{"compound": "ZrWO5", "space_group": "Pmm2, no. 25", "method": "DFT-PBE", "calculated E_g^dir [eV]": 1.892}
{"compound": "cubic CsSnI3", "space_group": "Pm-3m", "system": "-1.6% biaxial strain in the (111) plane", "method": "DFT-PBEsol", "remark": "doubtful: the gap is so narrow that the bands may be crossed or inverted", "calculated E_g^dir [eV]": 0.050}
{"compound": "scheelite-type NaO4I", "method": "DFT (LDA)", "calculated E_g^dir [eV]": 1.153}
{"compound": "AlIn3O6", "space_group": "R3", "method": "PBE0@PBE", "calculated E_g^dir [eV]": 3.839}
{"compound": "pyrochlore Y2Hf2O7", "space_group": "Fd-3m, no. 227", "system": "pressure: 16 GPa", "method": "DFT-PBE", "calculated E_g^dir [eV]": 2.933}
{"compound": "Sn2ZrTiO6", "space_group": "Pmm2", "system": "on the lattice of Pb2ZrTiO6", "method": "DFT (LDA)", "calculated E_g^dir [eV]": 1.517}
{"compound": "cubic K2AgSbCl6", "system": "pressure: 2 GPa", "method": "WC", "calculated E_g^dir [eV]": 2.232}
{"compound": "TiSnS4", "system": "2D sheet, +1.5% uniaxial strain along the shortest lattice vector", "method": "DFT-PBEsol", "remark": "doubtful: the gap is so narrow that the bands may be crossed or inverted", "calculated E_g^dir [eV]": 0.656}